VCoP [F-43m]
functional: DFT (r2SCAN)
volume: 12.7 Å³ per atom

Tl4TiSnO6 [P-1]
functional: r2SCAN+U
volume: 17.1 Å³ per atom

DyCa₄O₅ [I4/m]
functional: hybrid DFT (HSE06)
volume: 13.7 Å³ per atom

NbMg₃N₃F [R3m]
functional: DFT (r2SCAN)
volume: 11.0 Å³ per atom

Sc₃Gd₅O₁₂ [I2₁2₁2₁]
functional: DFT (r2SCAN)
volume: 14.2 Å³ per atom

HgGa2Si6Se2 [R-3m]
functional: HSEsol
volume: 23.2 Å³ per atom

Hf5Si3 [I4/mcm]
functional: DFT (r2SCAN)
volume: 18.2 Å³ per atom

TaSi₂P₄ [R3m]
functional: r2SCAN+D4
volume: 19.2 Å³ per atom

Be₈BaAs₂P₄ [Immm]
functional: r2SCAN+rVV10
volume: 15.2 Å³ per atom

PrIr2Si2 [Pnma]
functional: DFT (r2SCAN)
volume: 18.7 Å³ per atom

Al₁₅HoCa₄ [R3̄m]
functional: DFT (r2SCAN)
volume: 19.4 Å³ per atom

TiZrSc₃N₅ [R3m]
functional: DFT (r2SCAN)
volume: 11.1 Å³ per atom

HfSe [P6̄m2]
functional: DFT (r2SCAN)
volume: 19.3 Å³ per atom

A15 Mo₃Ge
functional: DFT (r2SCAN)
volume: 15.0 Å³ per atom

HgAg₂P₈ [P2₁/c]
functional: DFT (r2SCAN)
volume: 20.2 Å³ per atom

SiS₂F₁₂ [R3̄]
functional: optB86b-vdW
volume: 13.3 Å³ per atom

BeZr₄B₃N₂ [R3m]
functional: DFT (r2SCAN)
volume: 11.4 Å³ per atom

HfTeS [P2/m]
functional: r2SCAN+rVV10
volume: 26.9 Å³ per atom

Ta₄O [I4/mmm]
functional: DFT (PBEsol)
volume: 15.1 Å³ per atom

Nb₂SrSe₄ [Pbcm]
functional: hybrid DFT (HSE06)
volume: 23.7 Å³ per atom

Li2BeSiS4 [I-4]
functional: hybrid DFT (HSE06)
volume: 17.8 Å³ per atom

TaAg₃Te₄ [P4̄3m]
functional: DFT (r2SCAN)
volume: 33.5 Å³ per atom

SnRhY [P6̄2m]
functional: DFT (r2SCAN)
volume: 20.9 Å³ per atom

GaZnOsGe [P4₂nm]
functional: DFT (r2SCAN)
volume: 17.5 Å³ per atom

V3WN4 [P-6m2]
functional: DFT (r2SCAN)
volume: 8.9 Å³ per atom

CoFeThSi₂ [I4̄m2]
functional: DFT (PBEsol)
volume: 15.2 Å³ per atom

LiAgBi2O4 [Iba2]
functional: optB86b-vdW
volume: 14.9 Å³ per atom

Pd₂ZnS₃ [I4̄m2]
functional: DFT (r2SCAN)
volume: 19.2 Å³ per atom

Ge₂SiAs₂ [C2/m]
functional: r2SCAN0
volume: 24.8 Å³ per atom

ZnCd₂HgMg₄Sb₁₆ [I222]
functional: r2SCAN+rVV10
volume: 30.6 Å³ per atom

SnSr₃Te₄ [R3̄m]
functional: r2SCAN+rVV10
volume: 35.9 Å³ per atom

V₄LaCa₃O₁₂ [Im3̄]
functional: DFT (r2SCAN)
volume: 11.0 Å³ per atom